Calculated properties

1. NiCeLaSe4 in P21/m: DFT-r2SCAN first-neighbor distance r(Ni–Se) 2.31 Å, first-neighbor distance r(Ce–Se) 2.97 Å, first-neighbor distance r(La–Se) 3.00 Å
2. Al5Co2Hf in I4/mmm: DFT-r2SCAN saturation magnetisation μ_0M_s 0.043 T, spin polarization at the Fermi level 21 %
3. hetaerolite (Mn2ZnO4): r2SCAN+U shifted to the HSE06 gap direct absorption onset at α = 1 μm⁻¹ 3.02 eV, computed onset–gap separation (E_onset − E_gap) 0.09 eV, direct absorption onset at α = 10 μm⁻¹ 3.54 eV, direct absorption coefficient at 589 nm 0.00 per μm, ideal solar cell efficiency for a 0.5 μm thick absorber with direct absorption only 4.1 %
4. InCuZr in Cmcm: DFT-r2SCAN ratio of absorption cross-section to particle volume for a small sphere suspended in water at wavelengths of 400 to 700 nm 13 μm²/μm³, ratio of absorption cross-section to particle volume for a small sphere suspended in water at wavelengths of 700 to 1350 nm 4.8 μm²/μm³
5. BaMgSnTe3 in P21/m: r2SCAN+rVV10 V/N 37 Å³ per atom
6. Al2Au4ScCa in R-3m: DFT-r2SCAN Bader partial charge averaged over Ca sites 1.43 e, Bader partial charge averaged over Sc sites 1.66 e, Bader partial charge averaged over Au sites -1.54 e, Bader partial charge averaged over Al sites 1.54 e
7. IrHfGe in P-62m: DFT-r2SCAN L* 73, color coordinate a* 2, yellowness (b*) -2, C* 3
8. BiZrSbO6 in P-31c: DFT-r2SCAN effective mass of conduction electrons within the a–b plane 0.44 m0, m_e*[001] 0.81 m0
9. GaGe3Cl7 in C2/m: r2SCAN+rVV10 energy offset between the first and second valence bands 0.30 eV
10. GaYTl2Br6 in R3: r2SCAN+rVV10 effective mass of conduction electrons within the a–b plane 2.7 m0, m_e*[001] 0.68 m0
11. Ti4Pd2Zn5 in P2/m: DFT-r2SCAN (remark: metallic, and in good metals electrons carry most of the heat) bulk modulus divided by modulus of rigidity 3.15, longitudinal elastic wave velocity (v_l) 4.88 km/s, v_t 2.31 km/s, average sound speed v_avg 2.60 km/s, θ_Debye 310 K, minimum lattice contribution to the thermal conductivity 0.85 W/(m·K)
12. NbInF6 in R-3m: DFT-r2SCAN hydrostatic pressure coefficient of the energy gap -366 meV/GPa, computed bandgap volume deformation potential α_V 6.94 eV, computed dE_g^dir/d ln V 6.94 eV, hydrostatic bulk modulus 19.0 GPa